DFT results

platinum monogermanide (P4/nmm); TM (remark: doubtful); mean Fermi speed 8.299 10⁵ m/s
MgLaAl2 (P4/mmm); SCAN (remark: doubtful); mean Fermi speed 5.794 10⁵ m/s
VCu (P4/mmm); TM; mean Fermi speed 3.662 10⁵ m/s
SrHfAu2 (P4/mmm), lattice fixed to that of SrHfPd2; r²SCAN+rVV10 (remark: doubtful); mean Fermi speed 4.316 10⁵ m/s